DFT results

At the r²SCAN level, substitutional tin (Sn_In) with additional hydrogen near the a-HfO$_2$/a-In$_2$O$_3$ heterointerface (a-In$_2$O$_3$ side of interface 1, d = 3.0 Å) (remark: one site in one model; not checked against measurements) shows a binding energy (positive if bound) relative to interstitial H 4.9 Å into the amorphous In$_2$O$_3$, Fermi level at mid-gap of amorphous In$_2$O$_3$ of -0.23 eV and an E$_b$ (positive if bound) vs. interstitial H 4.9 Å into amorphous In$_2$O$_3$, E$_F$ at the conduction band minimum of amorphous In$_2$O$_3$ of -0.23 eV.